Formula, Space group, Case, Method, Remark, Surface formation energy with respect to the bulk and H₂ molecules [J/m2]
monoclinic SiGe(100) slab, C2/m, "12.8 Å film, hydrogen-capped", PET-OMat-S (machine-learned potential), -, 0.143
2H-Si(101̄0) slab, -, "10.0 Å film, hydrogen-capped", BLYP, doubtful: it includes the strain energy of another functional's geometry, 0.015
α-Ge(001) slab, -, "10.0 Å film, hydrogen-capped", SevenNet-l3i5 (machine-learned potential), -, 0.703
beta-SiC(110) slab, -, "12.3 Å film, hydrogen-capped", PBEsol, -, -0.042